First-principles data

1. hydroxylated m-HfO$_{2}$($\bar{1}$11) (2.3 terminal OH nm⁻², 2.3 bridging OH nm⁻²), reaction O-H* + O-HfCl3* → (O)2HfCl2* + HCl (later ligand exchange; following O-H* + HfCl4 → O-HfCl3* + HCl; the grafted Hf is bonded to two O and one OH of the surface), A = 1.31 nm² per surface cell: transition-state theory on HSE06-D3(BJ)//r²SCAN+rVV10 (remark: r2SCAN+rVV10 missed its lab check on barriers; the products lie above the transition state) base-10 logarithm of the barrier-crossing rate constant in s⁻¹ at 100 °C -7.0, base-10 logarithm of the barrier-crossing rate constant in s⁻¹ at 200 °C -2.6, base-10 logarithm of the barrier-crossing rate constant in s⁻¹ at 300 °C 0.2, base-10 logarithm of the barrier-crossing rate constant in s⁻¹ at 400 °C 2.2
2. amorphous InGaZnO$_{4}$ cooled from the melt at 3 K/ps, O atom (neighbours Ga at 1.81 Å (which has 3 O), In at 2.15 Å (6 O), In at 2.23 Å (5 O); 2.15 Å from the defect) at an O vacancy (charge +1; the missing O was bonded to 2 In, 1 Ga and 1 Zn; nearest metals Ga at 1.5 Å, Zn at 2.0 Å, In at 2.1 Å, In at 2.6 Å and Zn at 3.3 Å): r2SCAN meta-GGA (remark: not checked against measurements; a learned potential made the glass; this form is never the stable one in HSE06) isotropic ¹⁷O hyperfine constant a$_{iso}$ -57.0 MHz, principal ¹⁷O HFCC (smallest in magnitude) -35.0 MHz, principal ¹⁷O hyperfine coupling constant of intermediate magnitude -36.0 MHz, oxygen-17 principal hyperfine parameter A of largest magnitude -101 MHz
3. a free-standing (110) film of 8 cation layers cut from monoclinic (P21/c) ZrO2, 1×2 cell, bare: one-shot HSE06 on r²SCAN+rVV10 orbitals and geometries (remark: not checked against measurements; the k-mesh can miss a band edge) IP (average of both sides) 6.79 eV, average electron affinity (EA) of the top and bottom surfaces 1.46 eV, calculated band gap E$_{g}$ (counting any surface states) 5.33 eV
4. amorphous Ta2O5 with 4.7 OH per nm², reaction O-[C3H9Si]* + MoCl5 → O-MoCl4* + [C3H9Si]Cl at a full inhibitor layer of (dimethylamino)trimethylsilane (bound by SiMe3(NMe2) + H* → SiC3H9* + C2H7N; 3.9 per nm²), 1.27 nm² cell, gas at 10 Pa: transition-state theory on r²SCAN+rVV10 (remark: not checked against measurements; a higher saddle may lie on the way; an unconfirmed saddle; one patch of a glass that a learned potential made; other bonds change too; the slab has a lower form; with estimated vibrations) log10 of the site-normalised net rate (s⁻¹) at 250 °C, parallel reactions not considered -23.4, log10 of the site-normalised net rate (s⁻¹) at 400 °C, parallel reactions not considered -18.2, log10 of the site-normalised net rate (s⁻¹) at 550 °C, parallel reactions not considered -14.8
5. the reaction CH3C(O)NC* → CH3CO* + CN* on Rh(111): RPBE//rev-vdW-DF2 (remark: not checked against measurements) reaction energy relative to isolated adsorbed species, without coadsorbate interactions 0.52 eV
6. clean Si(001)-2×1, strained by −3.0% in its plane, reaction Sb (adatom) + Si (top layer) → Sb (top layer) + Si (adatom) (incorporation of an adatom), 2.22 nm² cell: r²SCAN+rVV10 (remark: its k-points omit Γ, so the gap may be too wide) highest occupied level of the slab (with Sb as an adatom, relative to vacuum) -5.21 eV, lowest unoccupied level of the slab (with Sb as an adatom, relative to vacuum) -4.50 eV, highest occupied level of the slab (with Sb in the top layer, and the Si atom that it displaced as an adatom nearby, relative to vacuum) -5.27 eV, lowest unoccupied level of the slab (with Sb in the top layer, and the Si atom that it displaced as an adatom nearby, relative to vacuum) -4.49 eV
7. B$_{2}$Li$_{2}$Rh$_{3}$ (space group Pbam, no. 55), r²SCAN meta-GGA geometry, axes labelled b, a, c from longest to shortest: r2SCAN meta-GGA G/A (ballistic) across (111) 0.364 ×10¹⁵ S/m²
8. α-cristobalite SiO$_{2}$(101) with 4.9 Q³ silanols/nm², C atom (in a molecule with no bond to the surface; bonded to 2 H, O and C) of intact adsorbed BuOH, adsorption density 0.61 nm⁻²: r²SCAN on r²SCAN+rVV10 geometries Q$_{Bader}$ of C (ground state) 0.52 e, Bader charge of C with the core hole (hole charge included) -0.56 e, Bader electrons gained by the adsorbate upon core-hole creation (overestimates the charge transfer) 0.07
9. 4H-CSi, silicon-site titanium complexed with a carbon-site vacancy (Ti$_{\mathrm{Si}}$–V$_{\mathrm{C}}$), 4H polytype, charge +1, spin 1/2, on the hexagonal site of C and the quasi-cubic site of Si, about Cs symmetry, nucleus: C with 4 Si at 1.88 to 1.90 Å, 5.74 Å from the atom with the most spin: DD-PBE0 on HSE06 geometries ¹³C Fermi contact term a 7.88 MHz, ¹³C anisotropic hyperfine parameter b (A∥ = a + 2b) 1.28 MHz, net spin within the atom's Voronoi cell 0.012 electrons
10. amorphous mixed oxide of indium, gallium and zinc in the atomic proportions 1:4:1, O atom (bonded to 2 Ga and 2 Zn; 2.60 Å from the defect) at an O vacancy (charge 0; the missing O was bonded to 3 Ga; nearest metals Ga at 1.5 Å, Ga at 1.7 Å, Ga at 2.3 Å, Ga at 3.1 Å and Zn at 3.1 Å): HSE06 on r²SCAN geometries (remark: such values missed their lab check; a learned potential made the glass) oxygen-17 quadrupolar coupling C_Q 3.22 MHz
11. cleavage of the Ge–O bond by H$_{2}$SO$_{4}$ in water for the Ge(OH)$_{3}$-OSiH$_{3}$ cluster model of oxidized SiGe, reactants plus 3 explicit H2O, preformed etchant complex conc. 1 M, associative mechanism: LC-ωPBE-D3(BJ)/SMD//B3LYP-D4 (remark: this method missed its lab check; the change with temperature is unreliable) log10 of the reaction rate per bond in 1/s from the Eyring equation at 80 °C with the preassociated etchant complex at 1 M 4.5, log10 of the reaction rate per bond in 1/s from the Eyring equation at 160 °C with the preassociated etchant complex at 1 M 4.2
12. clean Si-Co-Si trilayer-terminated CoSi$_{2}$(111), Cl atom (bonded to Mo, and to Si of the surface) of intact adsorbed MoO2Cl2, adsorption density 0.91 nm⁻²: r²SCAN on r²SCAN+rVV10 geometries (remark: partly dissociated, with a bond stretched by over 18%) Q$_{Bader}$ of Cl (ground state) -0.69 e, Bader charge of Cl with the core hole (hole charge included) -0.06 e, Bader electrons gained by the adsorbate upon core-hole creation (overestimates the charge transfer) 0.55